Calculated properties

tetragonal TiBeAs [P4/nmm] by r2SCAN meta-GGA → net magnetic moment 0.0 μB/atom